{"formula": "C₁₄H₃₄CuN₄O₁₈S₂", "sg": "No. 2", "xc": "r²SCAN+rVV10 shifted to the HSE06 gap", "photon energy at which the direct absorption coefficient reaches 1 μm⁻¹ [eV]": 5.25, "calculated E_onset − Eg [eV]": 1.46, "photon energy at which the direct absorption coefficient reaches 10 μm⁻¹ [eV]": 6.35, "α_dir(589 nm) [per μm]": 0.00, "limiting efficiency of a 0.5-micrometre-thick solar cell based on the direct absorption spectrum [%]": 0.0}
{"formula": "lithium lead hafnium fluoride (Li₂PbHfF₈)", "sg": "No. 82", "xc": "r²SCAN shifted to the HSE06 gap", "photon energy at which the direct absorption coefficient reaches 1 μm⁻¹ [eV]": 7.38, "calculated E_onset − Eg [eV]": 0.07, "photon energy at which the direct absorption coefficient reaches 10 μm⁻¹ [eV]": 7.38, "α_dir(589 nm) [per μm]": 0.00, "limiting efficiency of a 0.5-micrometre-thick solar cell based on the direct absorption spectrum [%]": 0.0}
{"formula": "gallium tantalum oxide (GaTaO₄)", "sg": "No. 33", "xc": "r²SCAN shifted to the HSE06 gap", "photon energy at which the direct absorption coefficient reaches 1 μm⁻¹ [eV]": 5.01, "calculated E_onset − Eg [eV]": 0.11, "photon energy at which the direct absorption coefficient reaches 10 μm⁻¹ [eV]": 5.57, "α_dir(589 nm) [per μm]": 0.00, "limiting efficiency of a 0.5-micrometre-thick solar cell based on the direct absorption spectrum [%]": 0.0}
{"formula": "K6OI2Cl2", "sg": "C2/m", "xc": "r²SCAN+rVV10 shifted to the HSE06 gap", "photon energy at which the direct absorption coefficient reaches 1 μm⁻¹ [eV]": 3.13, "calculated E_onset − Eg [eV]": 0.12, "photon energy at which the direct absorption coefficient reaches 10 μm⁻¹ [eV]": 4.93, "α_dir(589 nm) [per μm]": 0.00, "limiting efficiency of a 0.5-micrometre-thick solar cell based on the direct absorption spectrum [%]": 3.0}
{"formula": "lithium manganese sulfide (Li₆MnS₄)", "sg": "No. 137", "xc": "r²SCAN shifted to the HSE06 gap", "photon energy at which the direct absorption coefficient reaches 1 μm⁻¹ [eV]": 4.24, "calculated E_onset − Eg [eV]": 0.38, "photon energy at which the direct absorption coefficient reaches 10 μm⁻¹ [eV]": 5.33, "α_dir(589 nm) [per μm]": 0.00, "limiting efficiency of a 0.5-micrometre-thick solar cell based on the direct absorption spectrum [%]": 0.0}
{"formula": "BaZnOSe", "sg": "No. 186", "xc": "r²SCAN shifted to the HSE06 gap", "photon energy at which the direct absorption coefficient reaches 1 μm⁻¹ [eV]": 3.09, "calculated E_onset − Eg [eV]": 0.01, "photon energy at which the direct absorption coefficient reaches 10 μm⁻¹ [eV]": 3.48, "α_dir(589 nm) [per μm]": 0.00, "limiting efficiency of a 0.5-micrometre-thick solar cell based on the direct absorption spectrum [%]": 3.6}
{"formula": "C₂H₁₂CuN₈O₈", "sg": "No. 15", "xc": "r²SCAN+rVV10 shifted to the HSE06 gap", "photon energy at which the direct absorption coefficient reaches 1 μm⁻¹ [eV]": 3.12, "calculated E_onset − Eg [eV]": 0.08, "photon energy at which the direct absorption coefficient reaches 10 μm⁻¹ [eV]": 3.74, "α_dir(589 nm) [per μm]": 0.00, "limiting efficiency of a 0.5-micrometre-thick solar cell based on the direct absorption spectrum [%]": 2.1}
{"formula": "GaICl", "sg": "No. 12", "xc": "r²SCAN+rVV10 shifted to the HSE06 gap", "photon energy at which the direct absorption coefficient reaches 1 μm⁻¹ [eV]": 3.11, "calculated E_onset − Eg [eV]": 0.04, "photon energy at which the direct absorption coefficient reaches 10 μm⁻¹ [eV]": 3.97, "α_dir(589 nm) [per μm]": 0.00, "limiting efficiency of a 0.5-micrometre-thick solar cell based on the direct absorption spectrum [%]": 3.3}
{"formula": "Tl₂CmP₂S₇", "sg": "No. 12", "xc": "r²SCAN+rVV10 shifted to the HSE06 gap", "photon energy at which the direct absorption coefficient reaches 1 μm⁻¹ [eV]": 3.48, "calculated E_onset − Eg [eV]": 0.44, "photon energy at which the direct absorption coefficient reaches 10 μm⁻¹ [eV]": 3.92, "α_dir(589 nm) [per μm]": 0.00, "limiting efficiency of a 0.5-micrometre-thick solar cell based on the direct absorption spectrum [%]": 1.9}
{"formula": "C₁₅H₁₄F₂O₃S", "sg": "No. 2", "xc": "r²SCAN+rVV10 shifted to the HSE06 gap", "photon energy at which the direct absorption coefficient reaches 1 μm⁻¹ [eV]": 4.92, "calculated E_onset − Eg [eV]": 0.01, "photon energy at which the direct absorption coefficient reaches 10 μm⁻¹ [eV]": 5.10, "α_dir(589 nm) [per μm]": 0.00, "limiting efficiency of a 0.5-micrometre-thick solar cell based on the direct absorption spectrum [%]": 0.0}
{"formula": "ZnSe₂O₅", "sg": "No. 15", "xc": "r²SCAN shifted to the HSE06 gap", "photon energy at which the direct absorption coefficient reaches 1 μm⁻¹ [eV]": 4.81, "calculated E_onset − Eg [eV]": 0.33, "photon energy at which the direct absorption coefficient reaches 10 μm⁻¹ [eV]": 4.88, "α_dir(589 nm) [per μm]": 0.00, "limiting efficiency of a 0.5-micrometre-thick solar cell based on the direct absorption spectrum [%]": 0.0}
{"formula": "Cs2TeF6", "sg": "P63mc", "xc": "r²SCAN shifted to the HSE06 gap", "photon energy at which the direct absorption coefficient reaches 1 μm⁻¹ [eV]": 5.75, "calculated E_onset − Eg [eV]": 0.03, "photon energy at which the direct absorption coefficient reaches 10 μm⁻¹ [eV]": 6.02, "α_dir(589 nm) [per μm]": 0.00, "limiting efficiency of a 0.5-micrometre-thick solar cell based on the direct absorption spectrum [%]": 0.0}
{"formula": "PtS₄F", "sg": "No. 2", "xc": "r²SCAN+rVV10 shifted to the HSE06 gap", "photon energy at which the direct absorption coefficient reaches 1 μm⁻¹ [eV]": 2.90, "calculated E_onset − Eg [eV]": 0.27, "photon energy at which the direct absorption coefficient reaches 10 μm⁻¹ [eV]": 3.15, "α_dir(589 nm) [per μm]": 0.00, "limiting efficiency of a 0.5-micrometre-thick solar cell based on the direct absorption spectrum [%]": 5.3}
{"formula": "B5H9", "sg": "I4mm", "xc": "r²SCAN+rVV10 shifted to the HSE06 gap", "photon energy at which the direct absorption coefficient reaches 1 μm⁻¹ [eV]": 7.00, "calculated E_onset − Eg [eV]": 0.29, "photon energy at which the direct absorption coefficient reaches 10 μm⁻¹ [eV]": 7.29, "α_dir(589 nm) [per μm]": 0.00, "limiting efficiency of a 0.5-micrometre-thick solar cell based on the direct absorption spectrum [%]": 0.0}
{"formula": "rubidium beryllium plutonium chloride (RbBe₂PuCl₈)", "sg": "No. 148", "xc": "r²SCAN+rVV10 shifted to the HSE06 gap", "photon energy at which the direct absorption coefficient reaches 1 μm⁻¹ [eV]": 4.91, "calculated E_onset − Eg [eV]": 1.28, "photon energy at which the direct absorption coefficient reaches 10 μm⁻¹ [eV]": 6.17, "α_dir(589 nm) [per μm]": 0.00, "limiting efficiency of a 0.5-micrometre-thick solar cell based on the direct absorption spectrum [%]": 0.1}
{"formula": "rubidium silver sulfide (Rb₃AgS₂)", "sg": "No. 72", "xc": "r²SCAN+rVV10 shifted to the HSE06 gap", "photon energy at which the direct absorption coefficient reaches 1 μm⁻¹ [eV]": 3.67, "calculated E_onset − Eg [eV]": 0.78, "photon energy at which the direct absorption coefficient reaches 10 μm⁻¹ [eV]": 4.04, "α_dir(589 nm) [per μm]": 0.00, "limiting efficiency of a 0.5-micrometre-thick solar cell based on the direct absorption spectrum [%]": 1.0}
{"formula": "Na₂Mo₃Te₃O₁₆", "sg": "No. 5", "xc": "r²SCAN shifted to the HSE06 gap", "photon energy at which the direct absorption coefficient reaches 1 μm⁻¹ [eV]": 3.85, "calculated E_onset − Eg [eV]": 0.13, "photon energy at which the direct absorption coefficient reaches 10 μm⁻¹ [eV]": 4.32, "α_dir(589 nm) [per μm]": 0.00, "limiting efficiency of a 0.5-micrometre-thick solar cell based on the direct absorption spectrum [%]": 0.2}
{"formula": "C₁₁H₁₉ClN₂Pd", "sg": "No. 2", "xc": "r²SCAN+rVV10 shifted to the HSE06 gap", "photon energy at which the direct absorption coefficient reaches 1 μm⁻¹ [eV]": 3.90, "calculated E_onset − Eg [eV]": 0.13, "photon energy at which the direct absorption coefficient reaches 10 μm⁻¹ [eV]": 4.13, "α_dir(589 nm) [per μm]": 0.00, "limiting efficiency of a 0.5-micrometre-thick solar cell based on the direct absorption spectrum [%]": 0.1}
{"formula": "Na₂SO₄-II", "xc": "r²SCAN shifted to the HSE06 gap", "photon energy at which the direct absorption coefficient reaches 1 μm⁻¹ [eV]": 8.48, "calculated E_onset − Eg [eV]": 1.29, "photon energy at which the direct absorption coefficient reaches 10 μm⁻¹ [eV]": 9.27, "α_dir(589 nm) [per μm]": 0.00, "limiting efficiency of a 0.5-micrometre-thick solar cell based on the direct absorption spectrum [%]": 0.0}
{"formula": "RbIn3Cr2O8(OH)6", "sg": "R-3m", "xc": "r²SCAN shifted to the HSE06 gap", "photon energy at which the direct absorption coefficient reaches 1 μm⁻¹ [eV]": 4.12, "calculated E_onset − Eg [eV]": 0.03, "photon energy at which the direct absorption coefficient reaches 10 μm⁻¹ [eV]": 4.38, "α_dir(589 nm) [per μm]": 0.00, "limiting efficiency of a 0.5-micrometre-thick solar cell based on the direct absorption spectrum [%]": 0.0}
{"formula": "zinc manganese fluoride (ZnMnF₄)", "sg": "No. 9", "xc": "r²SCAN+U shifted to the HSE06 gap", "photon energy at which the direct absorption coefficient reaches 1 μm⁻¹ [eV]": 5.86, "calculated E_onset − Eg [eV]": 1.24, "photon energy at which the direct absorption coefficient reaches 10 μm⁻¹ [eV]": 7.45, "α_dir(589 nm) [per μm]": 0.00, "limiting efficiency of a 0.5-micrometre-thick solar cell based on the direct absorption spectrum [%]": 0.0}
{"formula": "LiNbO3-type ZnSnO3", "sg": "R3c", "xc": "r²SCAN shifted to the HSE06 gap", "photon energy at which the direct absorption coefficient reaches 1 μm⁻¹ [eV]": 3.72, "calculated E_onset − Eg [eV]": 0.58, "photon energy at which the direct absorption coefficient reaches 10 μm⁻¹ [eV]": 4.40, "α_dir(589 nm) [per μm]": 0.00, "limiting efficiency of a 0.5-micrometre-thick solar cell based on the direct absorption spectrum [%]": 0.8}
{"formula": "C₁₅H₂₂O₂", "sg": "No. 5", "xc": "r²SCAN+rVV10 shifted to the HSE06 gap", "photon energy at which the direct absorption coefficient reaches 1 μm⁻¹ [eV]": 4.58, "calculated E_onset − Eg [eV]": 0.10, "photon energy at which the direct absorption coefficient reaches 10 μm⁻¹ [eV]": 5.00, "α_dir(589 nm) [per μm]": 0.00, "limiting efficiency of a 0.5-micrometre-thick solar cell based on the direct absorption spectrum [%]": 0.0}
{"formula": "ScCrO3", "sg": "Pnma", "xc": "r²SCAN+U shifted to the HSE06 gap", "photon energy at which the direct absorption coefficient reaches 1 μm⁻¹ [eV]": 4.61, "calculated E_onset − Eg [eV]": 0.26, "photon energy at which the direct absorption coefficient reaches 10 μm⁻¹ [eV]": 4.96, "α_dir(589 nm) [per μm]": 0.00, "limiting efficiency of a 0.5-micrometre-thick solar cell based on the direct absorption spectrum [%]": 0.0}